Within r²SCAN, monoclinic BaIrO₃(20-1) [C2/m, no. 12] (top layer Ba (out of BaO), then O, 2 O, BaO₂ (out of BaO₃) and Ir) is found to have an E_vac − EF of 2.89 eV.
Within r2SCAN+rVV10, the (110) surface of AgCuZnGeTe4 [I-4] (ending in half a plane of Te over ZnGe) is found to have an E_vac − EF of 5.01 eV.